Computed values

formula; system; theory; remark; solute segregation energy from its most stable site in bulk Mo to the most favourable segregation site (negative for exothermic segregation) [eV]
Cl at the Σ7(321)[-111] symmetric tilt GB in bcc Mo; 1.08 solute atoms per nm²; RPBE; the same calculation in r2SCAN missed its lab check; -1.86